Computed values

AlFe3 (space group Fm-3m, No. 225), As at the Fe position (next to 8 Fe), 1 out of 24 | PET-OMat-S (machine-learned potential) | substitution energy: 0.1 eV
Ca4Cl6O (space group P63mc, No. 186), F at the O position, 1 out of 4 | HSE06 (remark: doubtful: it includes the strain energy of another functional's geometry) | substitution energy: 2.1 eV